At the r2SCAN+rVV10 level, cubic lutetium polonide (Fm-3m) shows an ωp of 5.68 eV, an rms Fermi velocity ⟨v_F²⟩^(1/2) of 7.38 ×10⁵ m/s and a figure of merit ρ0λ of 12.1 ×10⁻¹⁶ Ω m².
At the HSE06 level, Ba5AlIr2O11 (Pnma) shows a theoretical min. direct gap of 1.40 eV.
According to r2SCAN, orthorhombic Mg2 Pd3 Zn3 (Pmmm) has an elastic tensor component C11 of 159 GPa, an elastic tensor component C12 of 72.1 GPa, an elastic tensor component C13 of 108 GPa, an elastic tensor component C22 of 164 GPa, an elastic tensor component C23 of 105 GPa and an elastic tensor component C33 of 114 GPa.
According to r2SCAN, tetragonal Fe1 Hf2 Zn1 (P4/mmm) has an average Bader charge of Hf of 1.21 e, an average Bader charge of Fe of -1.28 e and an average Bader charge of Zn of -1.14 e.
According to r2SCAN+rVV10, CsKEu2I6 (Amm2) has an average Bader charge of Cs of 0.85 e, an average Bader charge of K of 0.88 e, an average Bader charge of Eu of 1.46 e and an average Bader charge of I of -0.78 e.
At the r2SCAN level, hexagonal Al2 Au1 Mg6 (P-62m) shows a small-sphere absorption in water over the 400–700 nm range of 7.4 μm²/μm³ and a small-sphere absorption in water over the 700–1350 nm range of 2.0 μm²/μm³.
According to r2SCAN+rVV10, triclinic Br12 C2 Rb1 Y6 (P-1) has an average QTAIM atomic volume of Rb of 31.9 Å^3, an average QTAIM atomic volume of Y of 15.2 Å^3, an average QTAIM atomic volume of C of 15.3 Å^3 and an average QTAIM atomic volume of Br of 38.0 Å^3.
According to r2SCAN, tetragonal Te1 Y5 Zn2 (I4/mcm) has an elastic tensor component C11 of 100 GPa, an elastic tensor component C12 of 26.2 GPa, an elastic tensor component C13 of 40.1 GPa, an elastic tensor component C33 of 91.1 GPa, an elastic tensor component C44 of 39.3 GPa and an elastic tensor component C66 of 28.6 GPa.
According to r2SCAN, tetragonal O4 Pd1 Sb1 (I41md) has a bulk modulus B0 of 195 GPa.
At the r2SCAN+rVV10 level, monoclinic Cm4BCl5 (C2/m) shows a theoretical band gap of 0.0 eV.
At the r2SCAN level, Li2AmO3 (Cmmm) shows a saturation magnetisation μ_0M_s of 0.80 T and a spin polarization P at the Fermi energy of 100 %.
According to r2SCAN, orthorhombic La2 O4 Zn1 (Pnma) has a bulk modulus B0 of 94 GPa.